{"compound": "Ir(hfac)(CO)2* → Ir(hfac)(CO)* + CO* on Ir(211) + 2.2 B/nm²", "system": "1.82 nm² cell, hfac: hexafluoroacetylacetonate", "method": "r2SCAN+rVV10//rev-vdW-DF2", "remark": "the same calculation in rev-vdW-DF2 missed its lab check on clean surfaces' barriers", "transition-state energy relative to the adsorbed reactant [eV]": 0.14, "saddle-point energy with respect to the gaseous reactant [eV]": -3.75}
{"compound": "O on N's site with added H near the interface of Al2O3 on GaN(0001)", "system": "4.1 Å into the GaN from interface 1, the Ga face, (0001), of GaN against Al2O3", "method": "DFT-r2SCAN", "remark": "one site in one model; the passivant doesn't stay bonded at the defect; its depth differs with its charge; not checked against measurements", "H passivation (binding) energy vs. interstitial H at 5.1 Å depth in GaN, EF − E_VBM = 0 in GaN, positive if bound [eV]": 0.39, "binding energy (bound if positive) versus interstitial H at a depth of 5.1 Å in GaN, Fermi energy at mid-gap of GaN [eV]": 0.39}
{"compound": "Ta(CH3)3Cl2/Si-terminated TaSi2(10-12) with an Ta precoverage of 17.7 nm⁻²", "system": "1.53 nm² cell", "method": "optB88-vdW//rev-vdW-DF2", "remark": "the same calculation in rev-vdW-DF2 missed its lab check on clean surfaces; the surface itself rearranges; it may split as it lands; the layer has a lower arrangement that the search missed", "surface binding energy of the adsorbate, Eb (negative if bound) [eV]": -5.05, "change in adsorbate binding energy from the clean surface (positive = weakened, negative = strengthened) [eV]": -3.96}
{"compound": "RhO(hfac)* → Rh(hfac)* + O* on Rh(100)", "system": "hfac: hexafluoroacetylacetonate", "method": "RPBE//rev-vdW-DF2", "remark": "this method puts whole depositions too far uphill; a bond is so stretched that an adsorbate may be little more than its pieces", "ΔE of reaction with adsorbates at infinite separation [eV]": 0.09}
{"compound": "aqueous Si(OH)2F-OSi(OH)3 + H3PO4 reaction (Si–O cleavage, SiO2 cluster model)", "system": "no further explicit waters, etchant at 1 mol/L, associative path", "method": "ωB97M-V/C-PCM//B3LYP-D4", "remark": "this method missed its lab check; the change with temperature is unreliable", "log10(k_Eyring/s⁻¹) per bond at 80 °C with 1 mol/L etchant": 2.9, "log10(k_Eyring/s⁻¹) per bond at 160 °C with 1 mol/L etchant": 2.9}
{"compound": "hydroxylated (0001) surface of hexagonal La2O3 with 10.0 OH groups per nm²", "system": "Si atom (in C3H9Si; bonded to 3 C, and to O of the surface) of reacted SiMe3Cl (split into C3H9Si (on O) and Cl (on La)), coverage 0.83 per nm²", "method": "r2SCAN ΔSCF on r2SCAN+rVV10 geometries", "remark": "not checked against measurements; one of several forms of this termination; the surface is metastable, as it has a lower form; other products may be lower", "initial-state Si 2p3/2 chemical shift relative to Si bonded to 3 C and Cl in gaseous chlorotrimethylsilane (SiMe3Cl) [eV]": -1.64}
{"compound": "amorphous 2:3:1 indium-gallium-zinc oxide", "system": "O atom (bonded to 2 In and 1 Ga at 1.90 to 2.10 Å), defect-free, quenched sample 4", "method": "DFT-r2SCAN", "remark": "such values missed their lab check; a learned potential made the glass", "¹⁷O QCC (C_Q) [MHz]": 6.21, "asymmetry ηQ of the quadrupole coupling tensor": 0.46}
{"compound": "β-Si3N4(10-10) with 4.5 NH2 and 4.5 NH per nm²", "system": "reaction N-H* + WF6 → N-WF5* + HF (first ligand exchange), 1.32 nm² cell", "method": "r2SCAN+rVV10", "remark": "includes a rearrangement of the surface; other bonds change too", "vibrational zero-point contribution to the adsorption energy ΔE_ads in the pre-reaction complex [eV]": 0.06}
{"compound": "unpassivated GaN(10-10) surface", "system": "etch step *GaBr + HBr(g) → *GaBr-Br + H (on 1 N), where Br is shared with Ga (HBr splitting its H-Br bond; once the site has reacted with 1 HBr), 0.99 nm² cell", "method": "r2SCAN+rVV10", "slab valence band maximum (VBM) including surface states, relative to vacuum, before reaction [eV]": -6.33, "E_LUMO − E_vac of the slab before reaction [eV]": -4.34}
{"compound": "Ni(CH2CHCH2)2 adsorbed on (111)-oriented, Ni/Si-terminated NiSi after prior adsorption of 2.6 N(CH3)2 per nm²", "system": "1.16 nm² cell", "method": "rev-vdW-DF2", "remark": "the layer rearranges into a higher form than its reference, and a lower one may exist", "net Bader charge of the adsorbate [e]": -1.03, "work-function difference between the surface with and without the adsorbate [eV]": -0.32, "highest harmonic vibrational frequency of the adsorbate [cm⁻¹]": 3132}
{"compound": "bare (001) surface of monoclinic ZrO2", "system": "etch step Br2(g) → Br (on 1 O) + Br (on 2 Zr), with the surface's O-Zr and Zr-O formed, and O-Zr and Zr-O parted (Br2 breaking its Br-Br bond), 1.07 nm² cell", "method": "r2SCAN+rVV10", "remark": "the surface is metastable, as it has a lower form", "ΔE_ZPE for the reaction, from isolated reactants to product [eV]": 0.03}
{"compound": "hydroxylated α-Al2O3(0001) surface with 15.3 bridging OH groups per nm²", "system": "band of the symmetric Mo-O stretch of O bonded to two Al and Mo (mixed with the skeletal bend at Al bonded to six O; bend of OH bonded to two Al; one mode per cell) at the reacting site before the step O-H* + (O)2MoF4* → (O)3MoF3* + HF (earlier: MoF6 binds at O-H and loses F as HF, then the grafted group loses F as HF to another O-H), 1.4 nm² cell", "method": "DFT-PBEsol", "mean internuclear distance r of the bonds taking part in the stretch [Å]": 1.846}
{"compound": "CF2 adsorbed on GaAs(100)-(2×2), ending in As-S pairs", "system": "coverage 0.78 per nm², intact", "method": "r2SCAN+rVV10", "remark": "at best metastable, as a reacted form is lower in r2SCAN+rVV10; a bond of the surface opens", "deformation energy of the surface [eV]": 1.32, "E(adsorbate in adsorbed geometry) − E(relaxed free adsorbate) [eV]": 0.25, "ΔE_int of the deformed adsorbate and slab [eV]": -3.25, "non-local dispersion part of the adsorption energy [eV]": -0.18, "ΔZPVE upon adsorption [eV]": 0.08, "highest harmonic wavenumber of the adsorbate [cm⁻¹]": 1021}
{"compound": "orthorhombic N5Ta3", "system": "interstitial silver atom", "method": "r2SCAN with HSE06 band edges", "remark": "a lower state may be missing; such peaks were too low in GaN", "luminescence band maximum for radiative capture of an electron by the defect with charge +3 [eV]": 1.52}
{"compound": "Co(Me-amd)2 adsorbed on Co/Si-terminated CoSi(100) precovered with 2.6 N(CH3)2 per nm²", "system": "1.56 nm² cell, Me-amd: N,N'-dimethylacetamidinate", "method": "RPBE//rev-vdW-DF2", "remark": "the same calculation in rev-vdW-DF2 missed its lab check on clean surfaces", "surface binding energy of the adsorbate, Eb (negative if bound) [eV]": 0.43, "change in adsorbate binding energy from the clean surface (positive = weakened, negative = strengthened) [eV]": 2.86}
{"compound": "amorphous SiO2 surface model (OH coverage = 4.1 nm⁻²)", "system": "band of the O-H stretch of OH bonded to Si (one mode per cell) at the reacting site before the step (O)2Hf(NEtMe)2* + H2O → (O)2Hf(NEtMe)(OH)* + HNEtMe (earlier: Hf(NEtMe)4 binds at O-H and loses NEtMe as HNEtMe, then the grafted group loses NEtMe as HNEtMe to another O-H), 1.5 nm² cell", "method": "r2SCAN+rVV10", "remark": "one small patch, and a learned potential made the glass", "mean internuclear distance r of the bonds taking part in the stretch [Å]": 0.961, "bond-projected interatomic force constant in Cartesian coordinates [eV/Å²]": 50.1}
{"compound": "single Pt adatom at a close-packed step of Ag(100)", "method": "transition-state theory on RPBE with r2SCAN+rVV10's prefactor", "remark": "the same calculation in r2SCAN+rVV10 missed its lab check on barriers; the adatom is metastable, as it's lower once it enters or rearranges the surface", "on-terrace surface-diffusion hopping rate per path at 25 °C [s⁻¹]": 0.00025, "on-terrace surface-diffusion hopping rate per path at 100 °C [s⁻¹]": 0.41, "on-terrace surface-diffusion hopping rate per path at 250 °C [s⁻¹]": 1900, "on-terrace surface-diffusion hopping rate per path at 400 °C [s⁻¹]": 200000}
{"compound": "baddeleyite-type HfO2", "system": "defect pair of niobium incorporated on the hafnium sublattice and an interstitial hydrogen atom, charge -1, C1 symmetry, local vibrational mode: the 3rd highest of 3", "method": "DFT-r2SCAN", "harmonic wavenumber shift Δν for ¹⁸O-for-¹⁶O substitution at a neighboring oxygen atom [cm⁻¹]": -4.9}
{"compound": "4H-CSi", "system": "defect pair of a missing carbon atom and an interstitial hydrogen atom, on the quasi-cubic site of C, net spin 1 μB at charge 0 and 0 μB at charge -1", "method": "HISS", "remark": "such values missed their lab check", "relaxation energy in charge state 0, from the equilibrium geometry of charge state -1 [eV]": 0.71, "Huang–Rhys S of the final charge state 0 after a vertical transition at the geometry of charge state -1": 17, "accepting-mode phonon energy ħΩ for charge state 0, along the 0/-1 configuration coordinate [meV]": 37, "relaxation energy in charge state -1, from the equilibrium geometry of charge state 0 [eV]": 0.48, "Huang–Rhys S of the final charge state -1 after a vertical transition at the geometry of charge state 0": 12, "accepting-mode phonon energy ħΩ for charge state -1, along the 0/-1 configuration coordinate [meV]": 34}
{"compound": "CdS", "space_group": "F-43m, no. 216", "system": "in tension along [100], other stresses relaxed", "method": "DFT-r2SCAN", "remark": "past the first instability in r2SCAN", "length of the most stretched Cd–S bond at 40% tensile strain [Å]": 2.759, "length of the most stretched Cd–S bond at 42.5% tensile strain [Å]": 2.782, "length of the most stretched Cd–S bond at 45% tensile strain [Å]": 2.805, "length of the most stretched Cd–S bond at 47.5% tensile strain [Å]": 2.829, "length of the most stretched Cd–S bond at 50% tensile strain [Å]": 2.851, "length of the most stretched Cd–S bond at 52.5% tensile strain [Å]": 2.870}
{"compound": "gas-phase reaction Li(iPr-amd) + H2O → Li(OH) + HiPr-amd", "system": "iPr-amd: N,N'-diisopropylacetamidinato", "method": "PBE0-D3(BJ)", "remark": "not checked against measurements", "reaction entropy ΔSr (298 K, 1 bar) [J/(mol K)]": 19}
{"compound": "Al(100) + 12.6 Br/nm² (adsorbed on the bare surface)", "system": "removal of one surface atom as AlBr3(g), 1.27 nm² cell", "method": "RPBE//r2SCAN+rVV10", "remark": "not checked against measurements; a rebuilt layer, which a real surface needn't reach; an upper bound", "energy required for removal at the least strongly held site found, any ligands being taken from the surface [eV]": -1.11}
{"compound": "fluorinated bixbyite Y2O3(111), with 3.1 F per nm²", "system": "ligand transfer F* + TiCl4 → Cl* + TiFCl3, which hands Cl to a top Y atom (originally bonded to 3 O and 3 F), 1.94 nm² cell", "method": "r2SCAN+rVV10", "remark": "the saddle covers only part of the step", "Cl-Y separation at the saddle point (bond formed in the reaction) [Å]": 3.40, "Ti-F separation at the saddle point (bond formed in the reaction) [Å]": 2.45, "Ti-Cl separation at the saddle point (bond broken in the reaction) [Å]": 2.38, "F–Y distance at the saddle point, shorter of two bonds broken by the reaction [Å]": 2.19, "F-Y distance at the transition state, a bond that the reaction breaks, longer of two [Å]": 3.03, "lower bound for the TS imaginary mode (magnitude) [cm⁻¹]": 108}
{"compound": "RhSi", "space_group": "Pnma", "system": "Ge migration by the vacancy mechanism, on Si's site, paired with a vacancy of Si, axes b < a < c, rich limits set by the pure elements or spontaneous vacancies, ignoring other compounds", "method": "PBEsol on r2SCAN geometries", "remark": "the same calculation in r2SCAN missed its lab check; diffusion in real samples may be far faster", "activation energy for diffusion including vacancy formation in the rhodium-rich limit [eV]": 2.47, "activation energy for diffusion including vacancy formation in the silicon-rich limit [eV]": 4.24}
{"compound": "P at the Σ27 (115)[1-10] symmetric tilt grain boundary in fcc Cu", "system": "one solute atom per 1.00 nm²", "method": "DFT-r2SCAN", "remark": "only its sign was checked against measurements", "solute-induced change in the work of separation per solute atom in the Rice-Wang model, lowest-energy site on either fracture surface (negative = embrittling) [eV]": -1.06, "Δ(2γ_int), solute at its most stable site on either fracture surface [J/m²]": -0.17}
{"compound": "SeZn", "system": "arsenic incorporated on the selenium sublattice, charge -1", "method": "DFT-r2SCAN", "isotropic on-site force constant of As [eV/Å²]": 12.5}
{"compound": "hydroxylated MgO(111), with 13.1 bridging OH per nm²", "system": "recoil ejection of Mg from the surface, kick along the outward normal to the Mg atom, which has 6 Mg-O bonds to the surface and lies 2.02 Å below the highest atom, 0.91 nm² cell at 0 K", "method": "DFT-r2SCAN", "mean length of its Mg–O bonds with the surface prior to the kick [Å]": 2.06, "net atomic charge from Bader analysis of the Mg atom about to be kicked [e]": 1.67, "average net atomic charge (Bader) per O atom bonded to it before the recoil is applied [e]": -1.56}
{"compound": "substitutional Sn on the Zr site in amorphous Ru50Zr50", "system": "mean over sites", "method": "RPBE on r2SCAN geometries", "remark": "not checked against measurements; a learned potential made the glass; only 1 site gave a value", "substitutional energy with respect to bulk tin and bulk zirconium [eV]": 0.63}
{"compound": "interstitial C near the interface of amorphous HfO2 on amorphous InGaZn4O7", "system": "1.7 Å into the amorphous InGaZn4O7 from interface 2, bonded to 3 O at charge +4, bonded to 2 O + 1 Zn at charge +2", "method": "TASK", "remark": "one site in one model; one charge is only metastable; the glass itself may hold the carrier; not converged with the cell's size; the same calculation in HSE06 missed its lab check", "Fermi level above the amorphous InGaZn4O7 VBM at which charge states +4 and +2 have equal formation energy [eV]": 2.64}
{"compound": "cubic diamond (C)", "system": "substitutional iron dopant, charge -1, spin 1/2, about C3v symmetry, nucleus: C with 4 C at 1.54 to 1.55 Å, 3.04 Å from the atom with the most spin, mean of 3 alike", "method": "PBEsol on HSE06 geometries", "isotropic ¹³C hyperfine coupling constant [MHz]": 7.08, "dipolar ¹³C hyperfine coupling constant T (A∥ = a_iso + 2T) [MHz]": 0.64, "site spin magnetisation (Voronoi-cell integration) [electrons]": 0.003}
{"compound": "ordered Hf0.5Zr0.5O2", "space_group": "Pc, no. 7", "system": "defect pair of tungsten incorporated on the hafnium sublattice and an oxygen interstitial, polar orthorhombic phase, Hf and Zr in alternate (001) planes, charge +1, spin 1/2, about C1 symmetry, nucleus: O with 1 W at 1.91 Å, 1 O at 1.97 Å, 1 Hf at 2.18 Å and 1 Zr at 2.46 Å, part of the defect, 1.97 Å from the atom with the most spin", "method": "DD-PBE0 on HSE06 geometries", "remark": "this charge is never the stable one; the sign means little, as η is near 1", "eQV_zz/h at the ¹⁷O nucleus [MHz]": 4.25}
{"compound": "aqueous [Zn(C5H7O2)2(H2O)2]", "system": "octahedral, singlet, ligand bound by 4 carbonyl O; ligand, in any protonation state: acetylacetonate", "method": "B3LYP-D4/C-PCM with no outer waters", "largest harmonic vibrational wave number ν̃ [cm⁻¹]": 3835}